Calculated properties

Crystal, Case, Theory, Lattice thermal conductivity κL of an individual 100 nm crystallite along the a axis [W/(m·K)], Phonon thermal conductivity in the b direction inside one 100 nm grain [W/(m·K)], Intragrain lattice thermal conductivity along c for a grain size of 100 nm [W/(m·K)]
alpha-SrGe(PO4)2, T/K = 600, r2SCAN, 1.3, 2.4, 1.6